Calculated properties

We ran DFT-r2SCAN on rhombohedral Hf4YS8 (space group R-3m) and found that its density of states at the Fermi energy including spin-orbit interaction is 0.29 per eV per atom and its spin-orbit-corrected cohesive energy E_coh is 5.87 eV/atom.
When Sc2HfAl9 (space group P4/mmm) is calculated with DFT-r2SCAN, the density of states at the Fermi energy including spin-orbit interaction is 0.30 per eV per atom and the spin-orbit-corrected cohesive energy E_coh is 4.33 eV/atom.
When tetragonal AuCu2Y3 (space group P4/mmm) is calculated with DFT-r2SCAN, the density of states at the Fermi energy including spin-orbit interaction is 0.54 per eV per atom.
When monoclinic Au4Sr2Ba3 (space group C2/m) is calculated with DFT-r2SCAN, the density of states at the Fermi energy including spin-orbit interaction is 0.62 per eV per atom.
We ran DFT-r2SCAN on rhombohedral Co6Nb2Ta5 (space group R-3m) and found that its density of states at the Fermi energy including spin-orbit interaction is 1.00 per eV per atom and its spin-orbit-corrected cohesive energy E_coh is 6.14 eV/atom.
We ran DFT-r2SCAN on tetragonal ZnIr5Mg2Si2 (space group P4/mbm) and found that its density of states at the Fermi energy including spin-orbit interaction is 0.28 per eV per atom and its spin-orbit-corrected cohesive energy E_coh is 5.13 eV/atom.
We ran DFT-r2SCAN on tetragonal Zn2Pt9Ti (space group P4/mmm) and found that its density of states at the Fermi energy including spin-orbit interaction is 0.78 per eV per atom and its spin-orbit-corrected cohesive energy E_coh is 5.05 eV/atom.
When Pd3SnSb2 (space group P21/m) is calculated with DFT-r2SCAN, the density of states at the Fermi energy including spin-orbit interaction is 0.44 per eV per atom.
We ran DFT-r2SCAN on orthorhombic Pt3La2 (space group Cmce) and found that its density of states at the Fermi energy including spin-orbit interaction is 0.43 per eV per atom and its spin-orbit-corrected cohesive energy E_coh is 5.77 eV/atom.
We ran DFT-r2SCAN on tetragonal TiTe (space group I4_1md) and found that its density of states at the Fermi energy including spin-orbit interaction is 0.15 per eV per atom.
When orthorhombic Pt2ZrSc (space group Amm2) is calculated with DFT-r2SCAN, the density of states at the Fermi energy including spin-orbit interaction is 0.54 per eV per atom and the spin-orbit-corrected cohesive energy E_coh is 6.20 eV/atom.
We ran r2SCAN+rVV10 on In7Bi5 (space group Cm) and found that its density of states at the Fermi energy including spin-orbit interaction is 0.43 per eV per atom.
We ran DFT-r2SCAN on trigonal IrBiCaO6 (space group P-31c) and found that its density of states at the Fermi energy including spin-orbit interaction is 0.30 per eV per atom.
When orthorhombic Sn2Ir2La7 (space group Imm2) is calculated with DFT-r2SCAN, the density of states at the Fermi energy including spin-orbit interaction is 0.94 per eV per atom.
We ran DFT-r2SCAN on cubic SnNiCoHf (space group F-43m) and found that its density of states at the Fermi energy including spin-orbit interaction is 0.40 per eV per atom.
When RbCuZrTe3 (space group P21/m) is calculated with r2SCAN+rVV10, the density of states at the Fermi energy including spin-orbit interaction is 0.017 per eV per atom.
We ran DFT-r2SCAN on orthorhombic In2Ir (space group Fddd) and found that its density of states at the Fermi energy including spin-orbit interaction is 0.51 per eV per atom.
We ran DFT-r2SCAN on orthorhombic Sn4Pd4Sr3 (space group Immm) and found that its density of states at the Fermi energy including spin-orbit interaction is 0.46 per eV per atom.
We ran r2SCAN+rVV10 on monoclinic La6Sb3P2Se (space group C2/m) and found that its density of states at the Fermi energy including spin-orbit interaction is 0.23 per eV per atom.
When tetragonal Sn6AcLa (space group P4/mmm) is calculated with DFT-r2SCAN, the density of states at the Fermi energy including spin-orbit interaction is 0.66 per eV per atom.
We ran DFT-r2SCAN on TaW4Ge2Si8 (space group I4/mmm) and found that its density of states at the Fermi energy including spin-orbit interaction is 0.15 per eV per atom.
We ran DFT-r2SCAN on rhombohedral InAuPdBa (space group R3m) and found that its density of states at the Fermi energy including spin-orbit interaction is 0.47 per eV per atom.
When monoclinic BaSbSe3 (space group P2_1/c) is calculated with r2SCAN+rVV10, the density of states at the Fermi energy including spin-orbit interaction is 0.06 per eV per atom.
When monoclinic Au2Cs6O (space group P2_1/c) is calculated with DFT-r2SCAN, the density of states at the Fermi energy including spin-orbit interaction is 0.64 per eV per atom.
We ran DFT-r2SCAN on rhombohedral Sn2Au2Ni3 (space group R-3m) and found that its density of states at the Fermi energy including spin-orbit interaction is 0.45 per eV per atom.
When monoclinic Ga3IrSr3 (space group C2/m) is calculated with DFT-r2SCAN, the density of states at the Fermi energy including spin-orbit interaction is 0.75 per eV per atom.
We ran r2SCAN+rVV10 on CaGaBi2 (space group P4/nmm) and found that its density of states at the Fermi energy including spin-orbit interaction is 0.40 per eV per atom.
When orthorhombic PdHf3 (space group Cmcm) is calculated with DFT-r2SCAN, the density of states at the Fermi energy including spin-orbit interaction is 0.91 per eV per atom.
We ran DFT-r2SCAN on hexagonal Ir6WTi (space group P-6m2) and found that its density of states at the Fermi energy including spin-orbit interaction is 0.37 per eV per atom and its spin-orbit-corrected cohesive energy E_coh is 6.92 eV/atom.
We ran DFT-r2SCAN on tetragonal Pt5ZrMg4 (space group P4/mmm) and found that its density of states at the Fermi energy including spin-orbit interaction is 0.37 per eV per atom and its spin-orbit-corrected cohesive energy E_coh is 4.71 eV/atom.
We ran DFT-r2SCAN on cubic Zn4Pt13La6 (space group Im-3m) and found that its density of states at the Fermi energy including spin-orbit interaction is 0.44 per eV per atom and its spin-orbit-corrected cohesive energy E_coh is 5.21 eV/atom.
We ran r2SCAN+rVV10 on Ca2PtBi (space group P4/mmm) and found that its density of states at the Fermi energy including spin-orbit interaction is 0.28 per eV per atom.